Simulation summary

non-crystalline In₂O₃, In atom (bonded to 6 O at 2.07 to 2.37 Å), non-defective cell, melt-quench realization 2 / r2SCAN (remark: such values missed their lab check, which had only other elements; a learned potential made the glass) / quadrupole coupling C_Q of ¹¹⁵In 122 MHz / field-gradient asymmetry η 0.14
polar orthorhombic (Pca21) HfO2 with Ba on 3.12% of the cation sites and compensating vacancies on 1.56% of the O sites, (001) film at -2% biaxial strain, one quasi-random Hf31BaO63 cell, lowest unconstrained path found for polarization reversal in 32 formula units / HSE06 on r2SCAN+rVV10 geometries (remark: not checked against measurements; the path passes a structure below both polar states) / switching barrier 32.2 meV per formula unit
random zinc-blende Cd0.5Zn0.5Te alloy / r2SCAN / mean Bader charge of Zn 0.62 e / mean Bader charge of Cd 0.61 e / mean Bader charge of Te -0.61 e
organosilicate glass (SiCOH) with one methyl group to each Si (modelled as Si22C22O33H66), reaction Si-CH3 + HF → Si-F + CH4 of one molecule with one Si-CH3 bond, at one 1.85 Å bond picked for a low product, with the attacked Si bonded to 3 O and 1 C, and the leaving C to 3 H and 1 Si at angles of 110°, 110° and 113° to the bond / PBE0-D3(BJ) on r2SCAN+rVV10 geometries (remark: barely checked against measurements; the glass is a bond-switching model; probably about 0.2 eV too low, to judge by coupled cluster on molecules) / transition-state energy (relative to the free gas and the empty glass) 1.73 eV / activation barrier (from the molecule's lowest state beside the bond) 1.93 eV
polar orthorhombic ZrO₂, chlorine in an interstitial position (Clᵢ) / r2SCAN with HSE06 band edges (remark: a lower state may be missing; the guest may have taken a host atom's site; such peaks were too low in GaN) / emission peak if radiative (electron capture at charge 0) 2.27 eV
L12 Rh₃V / PBEsol (remark: not checked against measurements) / Fermi surface area summed over both spins 33.8 Å⁻² / mean Fermi velocity 5.81 ×10⁵ m/s / density of states at the Fermi level 0.559 states/(eV atom)
Pd₄La₃Si₄ (Immm), r2SCAN-relaxed structure, a < b < c / LAK + Boltzmann transport with a constant mean free path (remark: the same calculation in r2SCAN missed its lab check; so anisotropic that a polycrystal's value can lie far from the mean) / apparent carrier density from the size of the mean Hall coefficient at 295 K 3.31 ×10²² cm⁻³ / Hall mobility at 295 K per nm of mean free path 1.05 cm²/(V s)
amorphous SiO₂ with 4.1 OH/nm², band of the Hf-N stretch of N bonded to two C and Hf (mixed with the skeletal bend at N bonded to two C and Hf; the lower in wavenumber of 2 such; one mode per cell) at the reacting site before the step O-H* + O-Hf(C5H5)(NMe2)2* → (O)2Hf(C5H5)(NMe2)* + HNMe2 (earlier: HfCp(NMe2)3 binds at O-H and loses NMe2 as HNMe2), simulation cell of 1.5 nm² / PBEsol (remark: such values missed their lab check in r2SCAN+rVV10; one small patch, and a learned potential made the glass) / harmonic wavenumber 485 cm-1
P42/nmc tetragonal modification of Hf₀.₅Zr₀.₅O₂, ε_xx = ε_yy = +1% referred to the polar phase's (001) plane, this phase's own lowest-energy orientation, one SQS realization, Hf₁₆Zr₁₆O₆₄ / PBEsol (remark: not checked against measurements) / mean optical permittivity 5.33
monoclinic As₂Se₃ (P2₁/c), hafnium substituting for arsenic (Hf_{As}), Wyckoff position 4e, coordinated by 3 Se at 2.42 Å on average / DD-RSH-CAM (remark: a charge may not be stable; this method missed its lab check) / lowest stable charge -3 e
Al (Fm3̄m), N atoms randomly occupying interstitial sites, defect-to-lattice-site ratio 5.8:100 / PBEsol / shortest distance from N to the nearest N 2.89 Å / shortest distance from N to the nearest Al 1.86 Å / shortest distance from Al to the nearest Al 2.67 Å
clean copper (111) surface, reaction AlMe2(OiPr) → AlMe(OiPr)* + Me* (AlMe2(OiPr) = isopropoxodimethylaluminium), A = 0.88 nm², P = 10 Pa / transition-state theory on r2SCAN+rVV10 (remark: this method missed its lab check on sticking probabilities) / log10 of the prefactor of the reaction from the adsorbed state in s⁻¹ (250 °C) 12.6 / log10 of the rate constant of the reaction from the adsorbed state in s⁻¹ (250 °C) 9.5
tetragonal (P42/nmc) ZrO2 with Ni on 3.12% of the cation sites and compensating vacancies on 1.56% of the O sites, stress-free, one quasi-random Zr31NiO63 cell / r2SCAN+rVV10 / mean Bader charge of Ni 1.30 e / mean Bader charge of Zr 2.69 e / mean Bader charge of O -1.35 e
c-Si, nitrogen-tin pair (N_{Si}–Sn_{Si}), charge 0, spin 1/2, about C3v symmetry, nucleus: Sn with 3 Si at 2.54 Å and 1 N at 2.84 Å, part of the defect and with the most spin / DD-PBE0 on HSE06 geometries / net spin on the atom (in its Voronoi cell) 0.312 electrons
H₂Se/Rh(111), clean surface, coverage 1.01 per nm², reacted: split into Se (on Rh) and 2 × H (on Rh), 2 Se-H bonds opened / RPBE (remark: the same calculation in r2SCAN+rVV10 missed its lab check; other products may be lower) / reactive adsorption energy from the gas (negative if exothermic) -2.97 eV
migration of the H atom deeper into IrSi at its Si-terminated (011) surface, axes b < a < c, the most weakly bound atom of an adsorbed layer of 10.2 H atoms/nm² (8 per cell), with the others left on the surface, from its most stable site on the surface to that up to 2.15 Å deep / rev-vdW-DF2 (remark: not checked against measurements) / overall barrier (without zero-point energy) 1.39 eV / zero-point correction to the barrier -0.02 eV / rate prefactor (300 °C) 7.8e+12 s⁻¹
O atom loss from gaseous SeO₃ to form SeO₂ / PBE0-D3(BJ)//ωB97X-D3(BJ) (remark: not checked against measurements) / bond dissociation energy at 0 K 2.05 eV
gaseous Bi(NH2), name: amidobismuth / PBE0-D3(BJ)//ωB97X-D3(BJ) (remark: not checked against measurements) / vertical ionization energy 7.49 eV / adiabatic ionization energy 7.36 eV / vertical electron affinity 0.84 eV / adiabatic electron affinity 0.95 eV / anion vertical detachment energy 0.96 eV
O-precovered Ru(0001) (0.25 ML, hcp sites, 2×2), N atom (in C2H6N; bonded to 2 C, and to 2 Ru of the surface) of the adsorbed product of the step Hf(NMe2)4 → Hf(NMe2)3* + NMe2*, coverage 0.99 × 10¹⁴ cm⁻² / PBEsol ΔSCF on r2SCAN+rVV10 geometries (remark: not checked against measurements; the product may have lower forms) / core-level N 1s binding-energy shift (relative to N bonded to 2 C and Hf in gaseous Hf(NMe2)4, after adding the adsorbate-free surface's work function) 0.99 eV
the reaction NH2* → NH* + H* on Mo(111) / rev-vdW-DF2 / N-H distance in the transition state (breaking bond) 1.50 Å / magnitude of the transition state's imaginary frequency (rigid slab) 1384 cm-1 / net Bader charge on the adsorbate in the transition state -0.94 e / zero-point correction to the forward barrier -0.22 eV
an O vacancy with added H near the interface of amorphous Al2O3 on amorphous InGaZnO4, 6.6 Å into the amorphous InGaZnO4 from interface 2 / HSE06 (remark: one site in one model; a lower structure may be missing; the passivant doesn't stay bonded at the defect; includes a wider rearrangement of the stack; not checked against measurements) / binding energy (positive if bound) relative to a free H atom (charge +2 before and after) 1.97 eV / binding energy (positive if bound) relative to a free H atom (Fermi level at the VBM of amorphous InGaZnO4) 5.57 eV / binding energy (positive if bound) relative to a free H atom (Fermi level at mid-gap of amorphous InGaZnO4) 4.25 eV
gaseous Zr(OiPr)3, name: triisopropoxozirconium / ωB97M-V//ωB97X-D3(BJ) / Zr 4d share of the orbital emptied by vertical ionization 62 % / Zr 5s share of the orbital emptied by vertical ionization 34 % / root-mean-square radius of the orbital emptied by vertical ionization 1.7 Å
cubic BN, titanium substituting for boron (Ti_{B}), charge +1, atom: N with 4 B at 1.57 Å, 3.0 Å from the defect / PBEsol ΔSCF on r2SCAN geometries (remark: such values missed their lab check) / core-level N 1s binding-energy shift (relative to the perfect crystal) 0.68 eV
Si₅₂N₅₆H₁₆ model of Si-rich a-SiN:H with 13% hydrogen content, reaction Si-Si + HF → Si-F + H-Si of one molecule with one Si-Si bond, at one 2.44 Å bond picked for a low product, with the attacked Si bonded to 3 N and 1 Si, and the leaving Si to 3 N and 1 Si at angles of 90°, 114° and 119° to the bond / r2SCAN+rVV10 (remark: not checked against measurements; the glass is a bond-switching model) / energy of the molecule beside the bond before it reacts (relative to the free gas and the empty glass) 0.78 eV
amorphous In-Ga-O with In:Ga = 1:1, In atom (bonded to 4 O at 2.02 to 2.09 Å), non-defective cell, melt-quench realization 1 / r2SCAN (remark: such values missed their lab check, which had only other elements; a learned potential made the glass) / quadrupole coupling C_Q of ¹¹⁵In 257 MHz / field-gradient asymmetry η 0.33
gaseous NH3, 10 Pa in 100 Pa N₂ / unimolecular rate theory on CCSD(T)//PBE0-D3(BJ) (remark: the same calculation in ωB97M-V missed its lab check on main-group rates) / log10 of an upper bound on the total one-step unimolecular decomposition rate in s⁻¹ (100 °C) -51.0 / log10 of an upper bound on the total one-step unimolecular decomposition rate in s⁻¹ (200 °C) -37.9 / log10 of an upper bound on the total one-step unimolecular decomposition rate in s⁻¹ (300 °C) -29.4 / log10 of an upper bound on the total one-step unimolecular decomposition rate in s⁻¹ (400 °C) -23.5
gaseous Al(OAc)3, name: tris(acetato)aluminium / ωB97M-V without VV10//ωB97X-D3(BJ) / dipole moment 0.17 D
near-interfacial V_O defect containing 2 added H atoms, a-SiO₂ on a-InGaZnO₄, z = 6.4 Å into amorphous InGaZnO₄, with z = 0 at interface 1 / HISS (remark: one site in one model; a nearby site is lower; a lower state of another sort isn't counted; a lower structure may be missing; the passivant doesn't stay bonded at the defect; not checked against measurements) / binding energy (positive if bound) relative to 2 free H atoms (charge +2 before and after) 5.65 eV
gas-phase dissociative ionization e⁻ + SiMe(OEt)3 → Si(OEt)3⁺ + CH3 + 2 e⁻ / PBE0-D3(BJ)//ωB97X-D3(BJ) (remark: not checked against measurements) / thermochemical threshold energy at 0 K 9.87 eV
CHCHCHCHCH adsorbed on the (010) surface of NiSi with mixed Ni/Si termination (lattice parameters b < a < c) / RPBE//rev-vdW-DF2 (remark: the same calculation in rev-vdW-DF2 missed its lab check; the surface itself rearranges) / formation energy (against CH4(g) and H2(g)) 6.32 eV
β-Ga₂O₃, nitrogen-nitrogen pair (N_{O}–N_{O}), charge -1, spin 1/2, on the O site with 3 Ga at a mean 1.87 Å and the O site with 3 Ga at a mean 1.87 Å, about C2h symmetry, nucleus: Ga with 1 N at 1.85 Å and 3 O at 1.85 to 1.88 Å, 1.85 Å from the atom with the most spin, mean of 4 alike / r2SCAN on HSE06 geometries (remark: this charge is never the stable one; the isotropic part lacks core polarization; in a test radical the isotropic part was over 25% off the all-electron value) / isotropic ⁶⁹Ga hyperfine coupling a -90.0 MHz / axial ⁶⁹Ga hyperfine coupling b (A∥ = a + 2b) 2.60 MHz
gaseous ReCl5 / ωB97M-V//PBE0-D3(BJ) / ground-state spin multiplicity 3